Simulation summary

formula; space group; functional; formation energy [eV per atom]
BiAgBaSeS₂; Pm; GGA-PBEsol; -0.91
Al₃ZnBa; I4̄m2; optB86b-vdW; -0.28